RPBE predicts that the neutral tin vacancy (V_Sn) in Pb3SnSe4 (Pm-3m) (32-atom cell, μi = μi(pure element)) has an E_form of 1.5 eV. PET-OMat-S (machine-learned potential) predicts that the neutral palladium vacancy (V_Pd) (12-fold site) in CdPd5Se (P4/mmm) (28-atom cell, μi = μi(pure element)) has an E_form of 1.1 eV. PBEsol predicts that neutral interstitial indium (In_i) in AlInCTe (R3m) (28-atom cell, μi = μi(pure element)) has an E_form of 2.8 eV. MACE-MPA-0+D3(BJ) (machine-learned potential) gives the neutral oxygen vacancy (V_O) (site 5 of 6) in ordered Ga1.5Al0.5O3 (Cm) (30-atom cell, μi = μi(pure element)) an E_form of 4.9 eV. vdW-DF-C09 predicts that neutral interstitial sulfur (S_i) in PtSSe (P-3m1) (24-atom cell, μi = μi(pure element)) (remark: doubtful: it includes the strain energy of another functional's geometry) has an E_form of 2.7 eV. PET-OMAD-S (machine-learned potential) predicts that the neutral carbon vacancy (V_C) (site 1 of 3) in 6H-SiC (P6_3mc) (48-atom supercell, C-rich conditions) has an E_form of 3.4 eV. PBE predicts that the neutral antimony vacancy (V_Sb) in ordered AlAs0.5Sb0.5 (P-4m2) (32-atom cell, μi = μi(pure element)) (remark: doubtful: it includes the strain energy of another functional's geometry) has an E_form of 2.4 eV. PET-OMat-S (machine-learned potential) gives the neutral lithium vacancy (V_Li) (site 2 of 3) in Li6SiWS8 (P-42m) (32-atom cell, μi = μi(pure element)) an E_form of 2.7 eV. PBEsol predicts that the neutral zinc vacancy (V_Zn) (site 1 of 2) in Zn2MgO3 (Cmc2_1) (24-atom cell, μi = μi(pure element)) (remark: doubtful: it includes the strain energy of another functional's geometry) has an E_form of 5.9 eV. PET-OMat-S (machine-learned potential) gives a neutral Se vacancy in Zn2SeTe (P-4m2) (32-atom cell, from the pure elements) an E_form of 3.2 eV. PET-MAD-S 1.6 (machine-learned potential) predicts that the neutral niobium vacancy (V_Nb) (next to 6 C) in Nb5C2N3 (P-6m2) (40-atom cell, μi = μi(pure element)) has an E_form of 5.4 eV. MACE-MPA-0 (machine-learned potential) gives neutral boron at an interstitial site (B_i) in Al4NiPt3 (R3) (biaxial ε∥ = -0.5% in (0001) ({111} in cubic indices), 32 atoms/cell, μi from the pure elements) an E_form of 2.0 eV.